Crystal & Space group & Theory & Remark & Computed minimum direct band gap [eV] \\
\hline
monoclinic As4 Be1 Ge1 Mg1 Pb1 & #5 & evGW0@r2SCAN & doubtful & 0.627 \\